{"formula": "(100) Na5H4F surface", "sg": "C2/m", "case": "9.7 Å film", "xc": "HISS", "calculated bandgap [eV]": 3.08}